Simulation summary

formula, symmetry, system, theory, remark, result
zinc-blende BN, -, "Cr-on-B substitution, charge state +1, S = 1, approximately T_d symmetry", DD-PBE0 on HSE06 geometries, -, net spin on all the B atoms 0.14 electrons; net spin on all the Cr atoms 1.96 electrons; net spin on all the N atoms -0.09 electrons
3C-SiC, F-43m, "B on C's site next to interstitial H, 3C polytype, charge +1, spin 1/2, about C2v symmetry", DD-PBE0 on HSE06 geometries, probably depends on the cell's size, net spin on all the B atoms 0.21 electrons; net spin on all the C atoms 0.64 electrons; net spin on all the H atoms 0.01 electrons; net spin on all the Si atoms 0.14 electrons